Simulation summary

Cs4AuCuAs2 (C2/m) / r2SCAN+D3(BJ)-ATM / E_form: -0.53 eV per atom
monoclinic Ir2BiSbP2 (P21) / BEEF-vdW / E_form: -0.40 eV per atom
RbAlSiO4 (I-4) / revTPSS / E_form: -2.79 eV per atom
tetragonal Y3Ru2Pt intermetallic (P4/mmm) / PBEsol / E_form: -0.59 eV per atom
tetragonal InGa2PBi2 (I-4m2) / HSE06 / E_form: -0.07 eV per atom
Ag3AsSe4 (P-43m) / AM05 / E_form: 0.05 eV per atom
orthorhombic W3Zn2CdAl6 intermetallic (Fmmm) / PET-OMat-S (machine-learned potential) / E_form: 0.00 eV per atom
tetragonal copper aluminum iodide (CuAlI4) (I-4) / r²SCAN / E_form: -0.77 eV per atom